DFT-PBEsol gives VCo3 (space group P63/mmc) (+3% biaxial strain in the (0001) plane, other dimensions held) an electronic density of states near the Fermi level (within about 0.4 eV) of 1.133 states/eV per atom, a strain energy of 36.93 meV/atom and a mean in-plane normal stress in the tension-positive convention of 17.43 GPa.

DFT (LDA) gives BaPdRhGe2 (space group F222) an electronic density of states near the Fermi level (within about 0.4 eV) of 0.576 states/eV per atom.

DFT-PBEsol gives Ge$_4$OSc$_8$ (space group R$\bar{3}$m) (pressurized to 5 GPa) (remark: doubtful: the average over energy may be far from the value at the Fermi level itself, and can even change the other way) an electronic density of states near the Fermi level (within about 0.4 eV) of 0.846 states/eV per atom.

AM05 predicts that Si$_5$Sn (space group P$\bar{3}$m1) has an electronic density of states near the Fermi level (within about 0.4 eV) of 0.213 states/eV per atom.

DFT-HSE06 gives Co$_2$Ti$_5$ (space group C2/c) (remark: doubtful: the average over energy may be far from the value at the Fermi level itself, and can even change the other way) an electronic density of states near the Fermi level (within about 0.4 eV) of 0.425 states/eV per atom.

DFT-PBEsol predicts that gamma-trititanium pentoxide (-3.6% uniaxial strain parallel to [100]) has an electronic density of states near the Fermi level (within about 0.4 eV) of 0.657 states/eV per atom, a strain energy of 6.819 meV/atom and a uniaxial stress σ (positive in tension) of -5.599 GPa.

WC predicts that Mg$_3$O$_4$Ta (space group Cmmm) has an electronic density of states near the Fermi level (within about 0.4 eV) of 0.308 states/eV per atom.

vdW-DF-cx gives Au$_6$Pd$_2$SbSn$_3$ (space group Pmm2) (lattice parameters set to Ni$_6$Pd$_2$Sn$_3$Sb values) an electronic density of states near the Fermi level (within about 0.4 eV) of 0.347 states/eV per atom.

GFN1-xTB (tight binding) predicts that CaCdO$_8$Ti$_4$ (space group Amm2) has an electronic density of states near the Fermi level (within about 0.4 eV) of 1.098 states/eV per atom.

DFT-PBEsol predicts that Al$_4$MoNb$_3$ (space group P$\bar{1}$) has an electronic density of states near the Fermi level (within about 0.4 eV) of 0.712 states/eV per atom, a highest Γ-point phonon frequency of the simulation cell of 341.7 1/cm and an energy difference ΔE with respect to the I4mm ordered configuration of 2.022 meV/atom.

DFT-PBEsol gives CoMo$_4$NiRu$_6$ (space group Cm) (+1.5% uniaxial strain parallel to [001]) an electronic density of states near the Fermi level (within about 0.4 eV) of 1.038 states/eV per atom, a strain energy of 2.921 meV/atom and a uniaxial stress σ (positive in tension) of 4.675 GPa.

rVV10 predicts that Bi$_4$InSe$_7$ (space group P$\bar{3}$m1) (under biaxial strain of -2% in the (0001) plane) (remark: doubtful: the average over energy may be far from the value at the Fermi level itself, and can even change the other way) has an electronic density of states near the Fermi level (within about 0.4 eV) of 0.237 states/eV per atom.